Simulation summary

## tetragonal PtRh2Ru (I-4m2)
r²SCAN results
enthalpy of formation: 0.01 eV per atom

## cubic BiLi3O4 (I-43m)
SCAN results
remark: doubtful: it includes the strain energy of another functional's geometry
enthalpy of formation: -1.65 eV per atom

## orthorhombic Cs4Hg4KRb3Te4 (P222)
MACE-MPA-0 (machine-learned potential) results
enthalpy of formation: -0.77 eV per atom

## orthorhombic As2CuIn4LiS4 (Pmn21)
r²SCAN results
enthalpy of formation: -0.70 eV per atom

## tetragonal CdS2Zn (I-42d)
MACE-MPA-0 (machine-learned potential) results
enthalpy of formation: -0.72 eV per atom

## orthorhombic Al8CN4S2Si (Amm2)
r²SCAN results
enthalpy of formation: -0.86 eV per atom

## hexagonal Al3Co2PdZr3 (P-62m)
r²SCAN results
enthalpy of formation: -0.62 eV per atom

## orthorhombic Ga7InSb8 (Fmm2)
r²SCAN+rVV10 results
enthalpy of formation: -0.20 eV per atom

## cubic LaO6OsRb2 (Fm-3m)
GGA-PBEsol results
enthalpy of formation: -1.96 eV per atom

## Ti3W2Zn (P4/mmm)
r²SCAN results
enthalpy of formation: -0.05 eV per atom

## orthorhombic La6LuO2Y (Pmma)
r²SCAN+D3(BJ) results
enthalpy of formation: -1.26 eV per atom

## ZrSnSe4 (C2/m)
WC results
remark: doubtful: it includes the strain energy of another functional's geometry
enthalpy of formation: -0.79 eV per atom

## triclinic Bi6S2Se4Te3 (P-1)
r²SCAN+D3(BJ) results
enthalpy of formation: -0.35 eV per atom

## triclinic GeS4Se4Sn3 (P1)
SevenNet-l3i5+D3(BJ) (machine-learned potential) results
enthalpy of formation: -0.33 eV per atom

## trigonal CrKO6Os (P312)
LDA results
remark: not the ground state; doubtful: it includes the strain energy of another functional's geometry
enthalpy of formation: -1.79 eV per atom

## trigonal Ag4AuIn (P3m1)
r²SCAN results
enthalpy of formation: 0.01 eV per atom